DFT results

Formula	Symmetry	Functional	Result
Y2Zn3Ga4Al	P-4m2	r²SCAN	number of 4d electrons per yttrium atom in filled states 2.3; band center ε_4d − EF of occupied Y states -2.64 eV; number of 3d electrons per zinc atom in filled states 9.9; band center ε_3d − EF of occupied Zn states -8.09 eV; number of 4s electrons per gallium atom in filled states 1.2; band center ε_4s − EF of occupied Ga states -7.21 eV
BiMnPaO6	P312	r2SCAN+U	number of 6s electrons per bismuth atom in filled states 1.8; VBM-referenced center of mass of the occupied Bi 6s partial DOS -8.16 eV; number of 6p electrons per bismuth atom in filled states 1.2; VBM-referenced center of mass of the occupied Bi 6p partial DOS -4.74 eV; number of 3d electrons per manganese atom in filled states 4.8; VBM-referenced center of mass of the occupied Mn 3d partial DOS -4.92 eV
Na3 Pu2 Sc1 Se6	C2/m, #12	r2SCAN+rVV10	number of 3d electrons per scandium atom in filled states 1.6; number of 6d electrons per plutonium atom in filled states 2.1; number of 5f electrons per plutonium atom in filled states 5.3; VBM-referenced center of mass of the occupied Pu 5f partial DOS -0.89 eV; number of 4p electrons per selenium atom in filled states 4.7; VBM-referenced center of mass of the occupied Se 4p partial DOS -2.81 eV
Cd2 Hg1 Te3	Cc, #9	r2SCAN+rVV10	number of 5d electrons per mercury atom in filled states 10; VBM-referenced center of mass of the occupied Hg 5d partial DOS -6.73 eV; number of 4d electrons per cadmium atom in filled states 10; VBM-referenced center of mass of the occupied Cd 4d partial DOS -8.45 eV; number of 5s electrons per tellurium atom in filled states 1.9; VBM-referenced center of mass of the occupied Te 5s partial DOS -11.00 eV
Nb2Ru2BiAs	Pm	r²SCAN	number of 4d electrons per niobium atom in filled states 4.1; VBM-referenced center of mass of the occupied Nb 4d partial DOS -2.24 eV; number of 4d electrons per ruthenium atom in filled states 7.5; VBM-referenced center of mass of the occupied Ru 4d partial DOS -2.49 eV; number of 6s electrons per bismuth atom in filled states 1.5; VBM-referenced center of mass of the occupied Bi 6s partial DOS -11.72 eV
Si1 Y3	Pnma, #62	r²SCAN	number of 4d electrons per yttrium atom in filled states 2.0; band center ε_4d − EF of occupied Y states -1.30 eV; number of 3p electrons per silicon atom in filled states 3.3; band center ε_3p − EF of occupied Si states -2.19 eV
Al1 Ga2 Mn1 Se6	C2/c, #15	r²SCAN	number of 3d electrons per manganese atom in filled states 5.3; band center ε_3d − EF of occupied Mn states -3.42 eV; number of 4s electrons per gallium atom in filled states 1.0; band center ε_4s − EF of occupied Ga states -7.73 eV; number of 4p electrons per gallium atom in filled states 1.7; number of 3p electrons per aluminum atom in filled states 1.8
B13 C2	R3̄m, #166	r²SCAN	number of 2p electrons per boron atom in filled states 2.3; number of 2p electrons per carbon atom in filled states 3.4; band center ε_2p − EF of occupied C states -4.12 eV
MnCu5Au4	C2/m	r²SCAN	number of 3d electrons per manganese atom in filled states 5.5; band center ε_3d − EF of occupied Mn states -3.52 eV; number of 3d electrons per copper atom in filled states 9.8; band center ε_3d − EF of occupied Cu states -2.69 eV; number of 5d electrons per gold atom in filled states 9.7; band center ε_5d − EF of occupied Au states -5.10 eV
C6H12Cl2HgN4O3	P-1	r2SCAN+rVV10	number of 2p electrons per nitrogen atom in filled states 3.9; VBM-referenced center of mass of the occupied N 2p partial DOS -5.35 eV; number of 1s electrons per hydrogen atom in filled states 0.6; VBM-referenced center of mass of the occupied H 1s partial DOS -6.47 eV; number of 3p electrons per chlorine atom in filled states 5.6; VBM-referenced center of mass of the occupied Cl 3p partial DOS -1.83 eV
ScNi2Si2	I4/mmm	r²SCAN	number of 3d electrons per scandium atom in filled states 1.9; band center ε_3d − EF of occupied Sc states -2.24 eV; number of 3d electrons per nickel atom in filled states 8.9; band center ε_3d − EF of occupied Ni states -2.50 eV; number of 3p electrons per silicon atom in filled states 3.2; band center ε_3p − EF of occupied Si states -3.94 eV
C₁₆H₁₁N₅O₇	P1̄, #2	r2SCAN+rVV10	number of 2p electrons per carbon atom in filled states 2.7; VBM-referenced center of mass of the occupied C 2p partial DOS -5.15 eV; number of 1s electrons per hydrogen atom in filled states 0.7; VBM-referenced center of mass of the occupied H 1s partial DOS -6.16 eV; number of 2p electrons per oxygen atom in filled states 4.4; VBM-referenced center of mass of the occupied O 2p partial DOS -3.44 eV